First-principles data

We ran RPBE//r²SCAN+rVV10 on the reaction Al* + F* + SiH4(g) → AlH* + SiH3F(g) at a top Al atom (originally bonded to 5 F) on alpha-AlF3(11-20) (1.39 nm² surface cell) (remark: not checked against measurements) and found that its reaction energy of the ligand's uptake is 0.53 eV.
We ran r²SCAN+rVV10 on the reaction Al* + pyridine(g) → Al(py)* (py = pyridine) at a top Al atom (originally bonded to 2 O and 2 F) on amorphous Al2O3 with 7.2×10¹⁴ F atoms/cm² (1.11 nm² surface cell) (remark: not checked against measurements; one patch of a glass that a learned potential made; the surface is metastable, as it has a lower form) and found that its reaction energy of the ligand's uptake is -1.94 eV.
When the reaction Hf* + CH3CN(g) → Hf(CH3CN)* at a top Hf atom (originally bonded to 4 O and 3 Cl) on Cl-covered monoclinic HfO2(-111), 9.2 Cl atoms/nm² (1.31 nm² surface cell) is calculated with rev-vdW-DF2//r²SCAN+rVV10 (remark: not checked against measurements; includes the strain of a crowded layer; may include a rearrangement of the surface), the reaction energy of the ligand's uptake is -1.61 eV.